{"compound": "monolayer of MoS2", "system": "one impact of a neutral 5 eV H atom, incident along the normal, on a line that passes 1.44 Å from S at the top and 1.89 Å from S at the top, slab at 0 K, at the moment of the greatest force on the projectile", "method": "RPBE on r²SCAN geometries", "remark": "not checked against measurements; one trajectory, not a mean", "E_pot relative to the resting slab plus the isolated projectile [eV]": 0.63}